{"compound": "trigonal BiCuTe2", "space_group": "P3m1", "method": "r2SCANh", "calculated minimum direct band gap [eV]": 1.16, "density [g/cm³]": 7.41, "energy relative to competing phases [meV/atom]": 27}
{"compound": "tetragonal Ag2ZnSiSe4", "space_group": "I-4", "method": "HSE", "calculated minimum direct band gap [eV]": 1.97, "bandgap calculated with spin–orbit coupling (SOC) [eV]": 1.92, "density [g/cm³]": 5.32, "energy relative to competing phases [meV/atom]": -4}